Simulation summary

Na3H6TaO7 [R3], +2.4% (0001) biaxial strain by DFT-PBEsol → electron effective mass 0.54 m_e